Calculated properties

underdense amorphous InGaZnO$_{4}$ of density 5.53 g/cm³, Zn atom (bonded to 4 O at 1.97 to 2.02 Å), quenched sample no. 8, free of defects
functional: HSE06 on r2SCAN geometries
remark: such values missed their lab check; a learned potential made the glass
C_Q (e²qQ/h) of ⁶⁷Zn: -18.8 MHz